Computed values

Calculations on ordered Al0.75Ga0.25N (P-43m) with DFT-PBEsol yield a compression modulus of 199 GPa. Calculations on Cd4S6SeTeZn4 (Fmm2) with PET-OMat-S (machine-learned potential) yield a compression modulus of 55 GPa. Calculations on Ni3Sn2Zn2 (C2/m) with PET-OMat-S (machine-learned potential) yield a compression modulus of 96 GPa. With EAM (force field), we obtain for CoMo2 (I4/mcm) a compression modulus of 252 GPa.